compound, symmetry, method, computed band gap [eV]
BaBe5, P6/mmm, PBEsol, 0.00
NbZrC, No. 129, PBEsol, 0.00
GaNaK₂H₂F₄, No. 139, HSE06, 6.94
TcGa2Sn, Cmce, HSE06, 0.00
SnZn₃GeTe₅, No. 160, HSE06, 1.31
CaNaAt₃, No. 161, r2SCAN, 3.45
SnHg₂Ag₃CsAs₄Te₂Se₁₀, No. 5, HSE06, 1.68
CrAl₃O₆, No. 146, HSE06, 5.63
GaGe₂P, No. 122, G0W0 with spin-orbit coupling, 0.99
Hf2Ni2Sn, P42/mnm, r2SCAN, 0.00
GaAuZr, No. 216, HSEsol, 0.94
Ru₂HfSc₂Y₂Ba₂As₂O₈, No. 139, LDA, 0.00